First-principles data

LDA run on Sr2CaMgCl8 (Immm) (remark: doubtful: it includes the strain energy of another functional's geometry) finished: mixing energy relative to SrCaCl4 and SrMgCl4 in the Cmmm structure = 1.649 meV per atom